* isolated Mn adatom on Os(0001): transition-state theory on RPBE with r2SCAN+rVV10's prefactor (remark: the same calculation in r2SCAN+rVV10 missed its lab check on barriers) hopping rate per path in the easiest direction at 25 °C 8.4e+08 s⁻¹, hopping rate per path in the easiest direction at 100 °C 4.2e+09 s⁻¹, hopping rate per path in the easiest direction at 250 °C 2.6e+10 s⁻¹, hopping rate per path in the easiest direction at 400 °C 7.3e+10 s⁻¹
* β-Si$_3$N$_4$, Al–O complex (Al$_\text{Si}$–O$_\text{N}$), at the N site with 3 Si neighbors (average distance 1.73 Å), spin moment 0 μB in the 0 charge state and 1 μB in the -1 charge state: r²SCAN (remark: one charge is never the lowest (negative U); such values missed their lab check) structural relaxation energy of the q = 0 state from the atomic positions of the q = -1 state 3.32 eV